Simulation summary

β-gallium(II) sulfide, two-dimensional crystal, 1 layer thick; DFT-PBE; electron affinity: 3.7 eV
(0 0 1) monoclinic ordered Hf0.5Ti0.5O2 surface [C2/m, no. 12], 12.9 Å thick film; hybrid DFT (HSE06); electron affinity: 3.0 eV
SnSi2Ge3 [I-4m2], (100) surface, 8.1 Å film, hydrogen-capped; optB86b-vdW; electron affinity: 3.6 eV
tetragonal Ga2AlP3 (gallium aluminum phosphide) [I-4m2, no. 119], (1 0 0)-oriented surface, 7.7 Å thick film; PBE+D3; electron affinity: 4.2 eV